1. Co4AgSe8 (I-4m2): GGA-PBEsol average DOS within approximately ±0.4 eV of the Fermi level 0.573 states/eV per atom
2. Ta2AlC MAX phase (P6_3/mmc), Hf_Ta, 1-in-16 replacement: HSE12s average DOS within approximately ±0.4 eV of the Fermi level 0.252 states/eV per atom
3. MoRhP (Pnma): r²SCAN+SOC average DOS within approximately ±0.4 eV of the Fermi level 0.426 states/eV per atom
4. SrSc2FeO6 (R-3), Ru_Fe, 1-in-4 replacement: BEEF-vdW average DOS within approximately ±0.4 eV of the Fermi level 0.547 states/eV per atom, DOS spin polarization near EF -17.21 %, net spin magnetization integrated over the cell 8.321 Bohr magnetons, maximum local spin moment 2.457 Bohr magnetons
5. ordered ZrW0.5Mo0.5S4 (Pm): rVV10 average DOS within approximately ±0.4 eV of the Fermi level 0.602 states/eV per atom
6. Ag2GaAl6 (C2/m): GGA-PBEsol average DOS within approximately ±0.4 eV of the Fermi level 0.411 states/eV per atom
7. ZrNbSe2Te2 (P2/m): r²SCAN+D3(BJ)+SOC average DOS within approximately ±0.4 eV of the Fermi level 0.518 states/eV per atom
8. LaIrZn (Imma): r²SCAN average DOS within approximately ±0.4 eV of the Fermi level 0.623 states/eV per atom
9. HfPdSi (P31m), Vac_Si^{×} (next to 3 Hf and 6 Pd), 27-atom supercell: HISS (remark: doubtful: the average over energy may be far from the value at the Fermi level itself, and can even change the other way) average DOS within approximately ±0.4 eV of the Fermi level 0.234 states/eV per atom
10. HfZrZn2Ga4 (I4/mmm): r²SCAN-L average DOS within approximately ±0.4 eV of the Fermi level 0.266 states/eV per atom
11. Au13Ag3 (Amm2), neutral Ag-on-Au antisite (site 7 of 7), 32-atom cell: r²SCAN+rVV10 average DOS within approximately ±0.4 eV of the Fermi level 0.265 states/eV per atom
12. TiCu5 (F-43m): HSE average DOS within approximately ±0.4 eV of the Fermi level 0.431 states/eV per atom, Voigt–Reuss–Hill shear modulus 61.36 GPa, VRH-averaged elastic modulus E 160.0 GPa, elastic stiffness constant C11 205.4 GPa, elastic stiffness constant C12 101.5 GPa, elastic stiffness constant C44 68.58 GPa
13. CsCl-type PdAl, Ge_Pd, 1-in-16 replacement: r²SCAN+D3(BJ)-ATM+SOC average DOS within approximately ±0.4 eV of the Fermi level 0.281 states/eV per atom
14. Al8Ge (I4/mmm): r²SCAN (remark: doubtful) average DOS within approximately ±0.4 eV of the Fermi level 0.416 states/eV per atom
15. Fe3Pt (Pm-3n), Pd_Pt, 1-in-8 replacement: MS-PBEl average DOS within approximately ±0.4 eV of the Fermi level 0.545 states/eV per atom, DOS spin polarization near EF -44.19 %, net spin magnetization integrated over the cell 71.3 Bohr magnetons, maximum local spin moment 2.849 Bohr magnetons
16. Pd3In (Pm-3m), Li_In, 1-in-8 replacement: BEEF-vdW average DOS within approximately ±0.4 eV of the Fermi level 0.781 states/eV per atom
17. Hf5In (P4/mmm): HISS average DOS within approximately ±0.4 eV of the Fermi level 0.684 states/eV per atom
18. Mg3Ir2RhIn3 (P-62m), Vac_In^{×}, 27-atom supercell: r²SCAN+SOC average DOS within approximately ±0.4 eV of the Fermi level 0.434 states/eV per atom
19. Zr4PtGa (I422), Y substituting for Zr, 1 in 16: rev-vdW-DF2 average DOS within approximately ±0.4 eV of the Fermi level 1.117 states/eV per atom
20. HfZr2PtAuNiAl3 (Imm2): GGA-PBEsol average DOS within approximately ±0.4 eV of the Fermi level 0.546 states/eV per atom, ΔH_mix relative to HfZr2Pt2NiAl3 (Amm2) and HfZr2Au2NiAl3 (Amm2) 6.013 meV/atom
21. Mo2MnCr2Fe (C2/m): r²SCAN average DOS within approximately ±0.4 eV of the Fermi level 1.198 states/eV per atom
22. Sc3Sb2Te (P63/mmc), neutral Te-on-Sc antisite (next to 6 Sb), 48-atom cell: GGA-PBEsol average DOS within approximately ±0.4 eV of the Fermi level 0.497 states/eV per atom
23. MgRh2In (Fm-3m), Ag substituting for Mg, 12.5% Ag: r²SCAN average DOS within approximately ±0.4 eV of the Fermi level 0.382 states/eV per atom
24. Si4CGe3 (Pmm2), P_Si (site 8 of 8), dopant: P, 6.25%: r²SCAN average DOS within approximately ±0.4 eV of the Fermi level 0.115 states/eV per atom
25. Mn3Sn (P6_3/mmc), Bi_Sn, 1-in-6 replacement: r²SCAN average DOS within approximately ±0.4 eV of the Fermi level 0.968 states/eV per atom, DOS spin polarization near EF -12.28 %, net spin magnetization integrated over the cell 47.79 Bohr magnetons, maximum local spin moment 2.775 Bohr magnetons
26. Nb5Ir7 (Pmm2), Ta_Nb (site 2 of 3), dopant: Ta, 20%: HSE average DOS within approximately ±0.4 eV of the Fermi level 0.626 states/eV per atom
27. PtPd4Ag2Au2 (Immm): r²SCAN average DOS within approximately ±0.4 eV of the Fermi level 0.705 states/eV per atom, ΔH_mix relative to PtPd4Ag4 (I4/mmm) and PtPd4Au4 (I4/mmm) -13.56 meV/atom
28. Nb2Co3Cu (Ama2): GGA-PBEsol average DOS within approximately ±0.4 eV of the Fermi level 1.408 states/eV per atom, DOS spin polarization near EF -1.88 %, maximum local spin moment 0.291 Bohr magnetons
29. Ni2Ge (P-62m): DFT-LDA average DOS within approximately ±0.4 eV of the Fermi level 0.480 states/eV per atom
30. MgLaNi2P2 (P-3m1), Li substituting for Mg, 1 in 4: HSE average DOS within approximately ±0.4 eV of the Fermi level 0.328 states/eV per atom
31. Au3Cu (Pm-3m): r²SCAN average DOS within approximately ±0.4 eV of the Fermi level 0.287 states/eV per atom
32. LaRhCuZn (R3m), neutral Cu vacancy, 32-atom cell: r²SCAN average DOS within approximately ±0.4 eV of the Fermi level 0.471 states/eV per atom